First-principles data

ωB97X-D3(BJ) run on gas-phase ligand exchange between Pt(CH₂CHCH₂)₂ and Si₂H₆ to form PtH(CH₂CHCH₂) and CH₂CHCH₂SiH₂SiH₃ finished: ΔS_TS (298 K, 1 bar, singlet, step 2 of 2, vs. separated reactants) = -153.5 J/(mol K), zero-point correction to the barrier measured from the separated reactants for step 2 of 2 on the singlet pathway = 4.3 kJ/mol
rev-vdW-DF2 run on atomic Si on the Al/Ru-terminated RuAl(110) surface, 1.3 Si atoms/nm², most stable site finished: lowest of the three Si normal-mode frequencies in a rigid host = 149 cm^-1, median of the three silicon vibration frequencies in the rigid-lattice approximation = 276 cm^-1, Si vibrational frequency (highest of three modes, frozen lattice) = 346 cm^-1
DFT-r2SCAN run on Rh in Fm-3m, interstitial H paired with interstitial O, 108 atoms in the defect-free supercell finished: H–O interatomic distance (most energetically favourable geometry identified) = 4.12 Å
rev-vdW-DF2 run on the reaction Hf(CH3O)(MeCp)2(NH3)* → Hf(CH3OH)(MeCp)2(NH2)* on Hf/N-terminated HfN(100) (remark: this method missed its lab check; the path's real top is probably higher; only an estimate, as no saddle converged) finished: activation barrier relative to the adsorbed reactant = 1.05 eV
HSE06 ΔSCF on r2SCAN+rVV10 geometries run on α-cristobalite SiO2(101) with 4.9 single silanols per nm², O atom (in a molecule with no bond to the surface; bonded to H and C; accepting an H bond from O, donating an H bond to O; one of 2 alike) of intact adsorbed ethylene glycol, coverage 0.61 per nm² (remark: not checked against measurements) finished: core-level O 1s binding-energy shift (relative to O bonded to H and C in gaseous glycol, a mean over 2 such atoms) = 0.13 eV
r2SCAN+rVV10 run on Ca/Sn co-doped rocksalt AlN with 12.5% Ca and 12.5% Sn on the cation sites, stress-free, Al₃₆Ca₆Sn₆N₄₈ SQS supercell, one configuration finished: CN_eff(Al) = 5.5, mean Al bond length = 2.053 Å, CN_eff(Sn) = 5.8, mean Sn bond length = 2.159 Å, CN_eff(Ca) = 5.8, mean Ca bond length = 2.274 Å
DD-RSH-CAM run on MgZn7Se8 in F-43m, Zr on Zn's site, an ordered alloy, on the 4b site with 4 Se neighbours at a mean 2.47 Å finished: nearest-neighbor Zr-Se distance (charge state +2) = 2.54 Å, Zr off-site displacement, q = +2 = 0.04 Å, nearest-neighbor Zr-Se distance (charge state +1) = 2.60 Å, Zr off-site displacement, q = +1 = 0.03 Å, nearest-neighbor Zr-Se distance (charge state 0) = 2.65 Å, Zr off-site displacement, q = 0 = 0.00 Å
DFT-HSE06 run on C_O + H near the interface of amorphous Al₂O₃ on amorphous InGa₃Zn₂O₈, at a depth of 5.9 Å in amorphous InGa₃Zn₂O₈ from interface 1 (remark: one site in one model; a metastable level; the glass itself may hold the carrier; this method missed its lab check) finished: (+2/+1) charge transition level above the a-InGa₃Zn₂O₈ VBM = 2.37 eV
r2SCAN+rVV10 run on ordered GeSe₀.₇₅S₀.₂₅ in P-1, W on the Ge site (W_{Ge}), at the 2i position of the ordered alloy, a site surrounded by 1 S and 2 Se atoms at 2.53 Å on average finished: nearest-neighbor W-S distance (charge state +1) = 2.43 Å, W off-site displacement, q = +1 = 0.83 Å, nearest-neighbor W-S distance (charge state 0) = 2.45 Å, W off-site displacement, q = 0 = 0.86 Å, nearest-neighbor W-S distance (charge state -1) = 2.46 Å, W off-site displacement, q = -1 = 0.90 Å
ωB97X-D3(BJ) run on transition state of the gas-phase ligand exchange RhF₆ + SiH₃N(CH₃)₂ → Rh(N(CH₃)₂)F₅ + SiH₃F, multiplicity 4 finished: Rh···F separation in the bond undergoing cleavage = 2.42 Å, Mayer bond order for the Rh-F bond being cleaved = 0.18, Si···N separation in the bond undergoing cleavage = 2.73 Å, Mayer bond order for the Si-N bond being cleaved = 0.09, distance between the Rh and N atoms of the bond being made = 2.89 Å, Mayer bond order (MBO) of the Rh–N bond being formed = 0.13
DFT-r2SCAN run on AlN (aluminum nitride), vanadium on the Al site, most stable configuration of each charge state (remark: not checked against measurements) finished: lowest principal value of the elastic dipole tensor for q = +2, E_F = E_VBM (positive = expansive) = -3.8 eV, elastic dipole tensor, middle principal component, q = +2, E_F at VBM, positive if the defect expands the lattice = -3.8 eV, largest elastic dipole eigenvalue at charge +2, Fermi energy at the valence-band maximum (positive if the lattice expands) = 12.1 eV
LAK on r2SCAN geometries run on InGaZnO₄ (amorphous, low density, 5.53 g/cm³), O atom (bonded to 1 In, 2 Ga and 1 Zn; 2.90 Å from the defect) at interstitial H (charge +1; as a hydroxyl; nearest metals Ga at 2.3 Å, Zn at 2.4 Å, Zn at 2.5 Å, Zn at 2.5 Å and Ga at 2.9 Å) (remark: such values missed their lab check; a learned potential made the glass) finished: C_Q (e²qQ/h) of ¹⁷O = -2.16 MHz
DFT-PBEsol run on hydroxylated monoclinic HfO2(-111), with 2.3 terminal OH and 2.3 bridging OH per nm², band of the rock of CH2 bonded to C and Ga (3 modes per cell) at the reacting site after the step O-H* + GaEt3 → O-GaEt2* + C2H6, 1.3 nm² cell (remark: not checked against measurements; the product may have lower forms; rough, from few k-points) finished: in-plane IR intensity per cell (x + y) = 290 km/mol
DD-r2SCAN run on alpha-BeO, Li on the Be site (Li_{Be}), total magnetization (μB): 2 for q = +1, 1 for q = 0 (remark: such values missed their lab check) finished: vertical emission energy for radiative capture of an electron by the defect in charge state +1 = 8.89 eV, vertical absorption energy for exciting a valence band electron to the defect at charge +1 = 2.83 eV
optB88-vdW//rev-vdW-DF2 run on Al(N(CH3)2)3I adsorbed on Al/Cu-terminated θ-CuAl2(101) (remark: the same calculation in rev-vdW-DF2 missed its lab check) finished: formation energy E_f with respect to solid aluminum and gaseous CH₄, NH₃, HI and H₂ = 0.71 eV
r2SCAN+rVV10 run on FE PbTiO₃ (tetragonal, P4mm, (001) orientation) contacted on both sides by VN(001) electrodes shorted together, 16 cation planes thick, ending in TiO2 below and PbO above, rock-salt VN strained to fit the film, abrupt single-domain model, polarized away from the top interface, at the interface that the polarization points away from (remark: not checked against measurements; the electrode is strained by up to 5.3%) finished: height of the first electrode layer above the film's outermost cations = 2.92 Å, interface-plane rumpling on the electrode side = 0.82 Å, net Bader charge on the half of the electrode adjacent to the interface = 4.42 e/nm², ⟨q_Bader⟩ of the film's outermost O atoms = -1.11 e, largest outward offset of the film's O from its terminal cation layer = 0.71 Å